Simulation summary

Calculations on Fe9Te8 (P4mm) with DFT-r2SCAN yield a bulk modulus of 26 GPa.

With r2SCAN+U, we obtain for NaLiCu2Si4O12 (C2/m) a bulk modulus of 69 GPa.

With DFT-r2SCAN, we obtain for Th2PO2 (P-3m1) a bulk modulus of 138 GPa.

Calculations on FeGaB (Cmcm) with DFT-r2SCAN yield a bulk modulus of 156 GPa.

With DFT-r2SCAN, we obtain for Mn3FeSi4 (R3) a bulk modulus of 190 GPa.

Calculations on Bi2In13Se21 (R-3) with DFT-r2SCAN yield a bulk modulus of 16 GPa.

With DFT-r2SCAN, we obtain for Ca9Mg4Sb9 (Pbam) a bulk modulus of 39 GPa.

With r2SCAN+D4, we obtain for BiPtTe (P3m1) a bulk modulus of 55 GPa.

With DFT-r2SCAN, we obtain for Er5OsGe3 (P6_3/mcm) a bulk modulus of 78 GPa.

With DFT-PBEsol, we obtain for Cr16SiB15 (Amm2) a bulk modulus of 310 GPa.

Calculations on CuAlTeS (Pmc2_1) with DFT-r2SCAN yield a bulk modulus of 71 GPa.

With DFT-r2SCAN, we obtain for Fe2TiSi (Fm-3m) a bulk modulus of 251 GPa.

With r2SCAN+rVV10, we obtain for CdZn3Sn4N8 (P-4) a bulk modulus of 150 GPa.

Calculations on ScTiRh2SbTe (P-4m2) with DFT-r2SCAN yield a bulk modulus of 135 GPa.

With DFT-r2SCAN, we obtain for NaSr5GeSe5 (Cm) a bulk modulus of 35 GPa.

With DFT-r2SCAN, we obtain for Sr4RuO6 (R-3c) a bulk modulus of 106 GPa.

Calculations on HfSn2 (Fddd) with DFT-r2SCAN yield a bulk modulus of 66 GPa.

Calculations on Cs3O(PF6) (P4/mbm) with r2SCAN+rVV10 yield a bulk modulus of 25 GPa.

Calculations on CaLu3CuAu3Si4 (P6_3/mmc) with DFT-r2SCAN yield a bulk modulus of 99 GPa.

With r2SCAN+rVV10, we obtain for Rb4NaIn2TaSe8 (P4_2/nmc) a bulk modulus of 23 GPa.

Calculations on Cs2HfI4Cl2 (C2/m) with r2SCAN+rVV10 yield a bulk modulus of 13 GPa.

With DFT-r2SCAN, we obtain for Ba6In2O8(O2) (I4/m) a bulk modulus of 60 GPa.

With r2SCAN+rVV10, we obtain for Cu2ReBr6 (Pnn2) a bulk modulus of 25 GPa.

With DFT-r2SCAN, we obtain for Hf2TiAu2C2 (R-3m) a bulk modulus of 171 GPa.

With DFT-r2SCAN, we obtain for Zr2MnSb3 (P-4m2) a bulk modulus of 89 GPa.

With r2SCAN+rVV10, we obtain for LiMg2InO4 (Cmmm) a bulk modulus of 140 GPa.

Calculations on WIr (Pnma) with DFT-r2SCAN yield a bulk modulus of 357 GPa.

Calculations on Cs10Si4Te3 (R3m) with DFT-r2SCAN yield a bulk modulus of 9 GPa.

Calculations on GaHfTe (P4/nmm) with DFT-PBEsol yield a bulk modulus of 101 GPa.

Calculations on CuMgScS3 (R3m) with DFT-r2SCAN yield a bulk modulus of 82 GPa.

With r2SCAN+rVV10, we obtain for CdSe (P63/mmc) a bulk modulus of 57 GPa. When CdSe (P63mc) is measured, the bulk modulus is 53 GPa.

Calculations on Na7TlCl8 (Fm-3m) with r2SCAN+rVV10 yield a bulk modulus of 28 GPa.